Calculated properties

According to MS2, TaNaO3(100) (Cmcm) (t_film = 3.6 Å) has a theoretical band gap of 3.15 eV. As measured, bulk TaNaO3 (perovskite, Pnma) has a band gap of 4.0 eV (powder, solid-state synthesis at 850 °C).
According to HSE06@PBE, an atomically thin sheet of ordered WSe1.5Te0.5 (C2/m) (number of layers: 2) has a theoretical band gap of 1.61 eV.
According to r2SCAN, MgCd5O6 (Cm) has a theoretical band gap of 0.50 eV.
According to PBE, Ti2N (R-3m) has a theoretical band gap of 0.00 eV.